DFT results

| Compound | Space group | Case | Functional | Average volume per atom [Å3/atom] |
|---|---|---|---|---|
| HfNbTiN3 | P312, #149 | - | DFT-HSE06 | 10.8 |
| Cu2GeS2Se | Imm2, #44 | (001)-plane biaxial strain: +1% | MACE-MPA-0 (machine-learned potential) | 19.9 |
| Ga2S5 | C2/m, #12 | - | DFT (LDA) | 19.9 |
| BaSnTe2 | R-3m, #166 | - | DFT-r2SCAN | 38.3 |
| Zr3AgZn2 | P4/mmm | +1.6% biaxial strain in the (001) plane | DFT-HSE06 | 19.2 |
| Sc2Ru3Ga | Cmmm, #65 | - | r2SCAN+SOC | 15.3 |
| InAl3GaPAs4 | Cm | - | DFT-HSE06 | 23.4 |
| Sc3Ru2Au | P4/mmm, #123 | - | DFT-r2SCAN | 17.2 |
| ZrReS2Te2 | P3m1, #156 | - | rVV10 | 24.5 |
| Ag5Cu | P4/mmm | - | EAM (force field) | 16.4 |
| YMoN3 | Ama2, #40 | - | DFT-PBEsol | 14.3 |
| ordered Cs0.5Rb0.5SbS0.5Te1.5 | P1, #1 | - | DFT-PBEsol | 40.1 |